Computed values

Within DFT (LDA), rhombohedral LiAuH2 [R-3m] (remark: without LO-TO splitting) is found to have a maximum zone-center phonon frequency (no LO-TO splitting) of 2013 1/cm.